Computed values

| Crystal | Space group | Method | Result |
|---|---|---|---|
| IrSiS | P2_1 | r2SCAN | elastic constant (C44) 94.8 GPa; elastic constant (C55) 101 GPa; elastic constant (C66) 108 GPa; elastic constant (C15) 21.2 GPa; elastic constant (C25) -19.6 GPa; elastic constant (C35) -24.2 GPa |
| Pt9CuIn2 | P4/mmm | r2SCAN | width of hyperbolic range 0.00 eV; mean interband ε2 from 800 to 2500 nm 41 |
| LuAg6O8Cl | Fm-3m | r2SCAN | electrons per atom (filled shells, Ag 4d) 9.3; band centre from the Fermi level (filled shells, Ag 4d) -4.17 eV; electrons per atom (filled shells, Lu 5d) 1.1; band centre from the Fermi level (filled shells, Lu 5d) -4.51 eV; electrons per atom (filled shells, Lu 4f) 14; band centre from the Fermi level (filled shells, Lu 4f) -3.24 eV |
| SrIn2Bi2 | Cmcm | r2SCAN+rVV10 | interband ε2 (3 eV) 14; interband ε2 (5 eV) 4.1 |
| Rh12GaB6 | Im-3 | r2SCAN | elastic constant (C11) 345 GPa; elastic constant (C12) 180 GPa; elastic constant (C44) 66.3 GPa |
| Ta3VGe2C2 | P3m1 | r2SCAN | mean Bader basin volume (Ta) 12.8 Å³; mean Bader basin volume (V) 9.2 Å³; mean Bader basin volume (Ge) 19.1 Å³; mean Bader basin volume (C) 11.4 Å³ |
| CoIrGaAl | P4mm | r2SCAN | mean Bader charge (Co) -0.95 e; mean Bader charge (Ir) -1.72 e; mean Bader charge (Ga) 0.51 e; mean Bader charge (Al) 2.16 e |
| Sc2RuPt3Si4 | P-4m2 | r2SCAN | volume 16 Å³ per atom |